First-principles data

* La2SnBr8 [C2/m]: r2SCAN+rVV10 shifted to the HSE06 gap RI (long-wavelength limit) 2.12, electronic part of the relative permittivity (ε_el) 4.47, 589 nm refractive index 2.21, long-wavelength birefringence 0.149, birefringence Δn at 589 nm 0.184, constringence 15
* cubic ye'elimite (calcium sulfoaluminate) [I-43m]: r2SCAN r²SCAN bandgap excluding SOC 4.75 eV
* monoclinic Ba6TeS5 [C2/m]: r2SCAN+rVV10 average atomic basin volume of barium from Bader analysis 28.2 Å3, average atomic basin volume of tellurium from Bader analysis 50.5 Å3, average atomic basin volume of sulfur from Bader analysis 38.4 Å3
* monoclinic La3Ir2O [C2/c], Mössbauer hyperfine parameters of 193Ir: r2SCAN iridium isomer shift referenced to metallic iridium 2.62 mm/s
* orthorhombic Y2RhSb [Amm2]: r2SCAN EFG V_zz (Rh) 7.57 ×10²¹ V/m², EFG asymmetry parameter η at the Rh site 0.09, EFG V_zz (Sb) -7.98 ×10²¹ V/m², EFG asymmetry parameter η at the Sb site 0.02, modulus of the antimony nuclear quadrupole coupling e²Qq/h 105 MHz, maximum antimony nuclear quadrupole resonance (NQR) frequency 31.4 MHz
* triclinic PdTeBrCl [P-1]: HSE06 theoretical VBM–CBM gap 1.5 eV
* orthorhombic Bi2W2O9 [Pbcn]: r2SCAN average atomic basin volume of bismuth from Bader analysis 18.2 Å3, average atomic basin volume of tungsten from Bader analysis 9.0 Å3, average atomic basin volume of oxygen from Bader analysis 13.5 Å3
* Ta2AuAl [I4/mmm]: r2SCAN shortest Au–Al distance 2.77 angstrom, Ta–Ta nearest-neighbor distance 2.77 angstrom